Computed values

We ran DFT-PBE on a (11-20)-oriented hcp Pt surface (9.7 Å thick film) and found that its E_vac − EF is 5.2 eV. In the lab, Pt (Fm-3m) shows a work function of 5.3 eV (electrode metal). We ran DFT-PBE on a neutral S vacancy (4-fold site) in a sheet of NiGa2S4 (28-atom cell) (remark: doubtful) and found that its E_vac − EF is 5.2 eV. We ran DFT-PBE on a sheet of PtSeTe (space group P3m1) (1 layer) and found that its E_vac − EF is 5.0 eV. When the (11-20) surface of CoCu (space group P-6m2) (5.0 Å film) is calculated with DFT-PBE, the E_vac − EF is 4.4 eV. We ran DFT-PBE on a (001)-oriented Hf2Cd surface (space group I4/mmm) (20.6 Å thick film) and found that its E_vac − EF is 4.2 eV. When a two-dimensional structure of La2C2IBr is calculated with DFT-r2SCAN, the E_vac − EF is 4.6 eV. When a (001)-oriented TiN surface (10.5 Å thick film) is calculated with DFT-PBE, the E_vac − EF is 2.9 eV. In the lab, TiN (Fm-3m) shows a work function of 3.75 eV. When the (010) surface of ZrTa4C5 (space group Immm) (9.0 Å film) is calculated with DFT-PBE, the E_vac − EF is 3.4 eV. Measurements on Ta0.8Zr0.2C (alloy) find a work function of 4.01 eV (polycrystal, 1800 K, effective work function for A = 120 A/cm2/K2, vacuum hot-pressed, thermionic emission). When a (11-20)-oriented PtCoOSe surface (space group R3m) (7.9 Å thick film) is calculated with DFT-PBE, the E_vac − EF is 4.9 eV. When a slab model of the (110) surface of TiZn (thickness ≈ 9 Å, Ni substituted for the outermost Zn) is calculated with DFT-PBE, the E_vac − EF is 4.1 eV. We ran r2SCAN+rVV10 on the (101) surface of La2Pd2Cd (space group P4/mbm) (5.3 Å film) and found that its E_vac − EF is 2.9 eV. We ran DFT-PBE on a (100)-oriented NiZnAl2 surface (space group P21/m) (12.4 Å thick film) and found that its E_vac − EF is 4.1 eV.